Simulation summary

Q: What does r²SCAN+rVV10 give for Cs2CoRhS4 in Fddd?
A: The electric field gradient V_zz at Cs is 3.05 ×10²¹ V/m², the η of the EFG at Cs is 0.55, the Cs quadrupolar coupling constant C_Q (absolute value) is 0.253 MHz, the highest NQR transition frequency for Cs is 0.053 MHz, the electric field gradient V_zz at Co is -5.84 ×10²¹ V/m² and the η of the EFG at Co is 0.06.

Task: estimate the r2SCAN result for Ba2Cu3AgAs4 in P-4m2.
Answer: electric field gradient V_zz at Ba 1.84 ×10²¹ V/m², η of the EFG at Ba 0.10, Ba quadrupolar coupling constant C_Q (absolute value) 10.5 MHz, highest NQR transition frequency for Ba 5.25 MHz, electric field gradient V_zz at Ag 1.52 ×10²¹ V/m² and η of the EFG at Ag 0.00

Q: What does r2SCAN give for Hf5Sn3Se in P6_3/mcm?
A: The electric field gradient V_zz at Sn is 11.0 ×10²¹ V/m², the η of the EFG at Sn is 0.29, the electric field gradient V_zz at Se is -8.77 ×10²¹ V/m² and the η of the EFG at Se is 0.00.

Task: estimate the r²SCAN+rVV10 result for KAg2IrCl6 in R-3.
Answer: electric field gradient V_zz at Cl 16.7 ×10²¹ V/m², η of the EFG at Cl 0.21, Cl quadrupolar coupling constant C_Q (absolute value) 32.9 MHz and highest NQR transition frequency for Cl 16.6 MHz

Q: What does r2SCAN give for Sc2ZrFe4Ge4 in Immm?
A: The electric field gradient V_zz at Sc is -1.21 ×10²¹ V/m², the η of the EFG at Sc is 0.50, the Sc quadrupolar coupling constant C_Q (absolute value) is 6.42 MHz, the highest NQR transition frequency for Sc is 1.34 MHz, the electric field gradient V_zz at Zr is -2.09 ×10²¹ V/m² and the η of the EFG at Zr is 0.92.

Task: estimate the r2SCAN result for Y2MnIr3Ge4 in P-4m2.
Answer: electric field gradient V_zz at Y 3.52 ×10²¹ V/m², η of the EFG at Y 0.08, electric field gradient V_zz at Mn 1.18 ×10²¹ V/m², η of the EFG at Mn 0.54, Mn quadrupolar coupling constant C_Q (absolute value) 9.42 MHz and highest NQR transition frequency for Mn 2.69 MHz

Task: estimate the r2SCAN result for Ti4NbN5 in C2/m.
Answer: electric field gradient V_zz at Nb 1.27 ×10²¹ V/m², η of the EFG at Nb 0.97, Nb quadrupolar coupling constant C_Q (absolute value) 9.83 MHz and highest NQR transition frequency for Nb 1.51 MHz

Task: estimate the r2SCAN result for Sc2Co3Ga4 in Fmmm.
Answer: electric field gradient V_zz at Sc -0.98 ×10²¹ V/m², η of the EFG at Sc 0.54, Sc quadrupolar coupling constant C_Q (absolute value) 5.22 MHz, highest NQR transition frequency for Sc 1.09 MHz, electric field gradient V_zz at Ga -7.23 ×10²¹ V/m² and η of the EFG at Ga 0.77